- trigonal Cs₂MgBeCl₆ [P3̄m1]: DFT-r2SCAN magnetic moment 0.00 μB/atom
- Y3Ni2PdBi3 [Pmm2]: r2SCAN+rVV10 magnetic moment 0.00 μB/atom
- Li4MgZnO4 [P-3m1]: DFT-r2SCAN density 3.54 g/cm3, atomisation energy per atom 4.16 eV atom⁻¹
- monoclinic Cs₆LaSc(AsO₄)₄ [P2/c]: DFT-r2SCAN density 4.77 g/cm3, formation energy with respect to competing phases 9 meV atom⁻¹, atomisation energy per atom 4.63 eV atom⁻¹